First-principles data

Crystal, Space group, System, Method, Result
Pd4Au, Immm, +1.5% biaxial strain in the (010) plane, EAM (force field), lowest zone-center optical phonon frequency (negative if imaginary) 61.88 cm^-1
NaPbIrH₆, F4̄3m, -, TASK, electron effective mass 0.51 mₑ
Hf₂SnGeO₈, Cmm2, -, PBEsol, hole effective mass (harmonic mean over directions) 1.863 mₑ; arithmetic mean of the Voigt and Reuss shear moduli 103.5 GPa; VRH Young's modulus 267.3 GPa; VRH Poisson's ratio 0.291; longitudinal acoustic velocity (polycrystalline average) 6.608 km/s
Zn₅AgSi, P4/mmm, -, HISS, V/N 16 Å³/atom